Simulation summary

At the r²SCAN+rVV10 level, Sn6Te3Se2S [C2/m] shows a mean Bader basin volume (Sn) of 24.4 Å³, a mean Bader basin volume (Te) of 36.7 Å³, a mean Bader basin volume (Se) of 30.1 Å³ and a mean Bader basin volume (S) of 27.4 Å³.
According to r²SCAN+rVV10, 8H-CdI2 [P3m1] has an electron mass (in the ab plane) of 0.47 m_e and an electron mass (along c) of 3.4 m_e.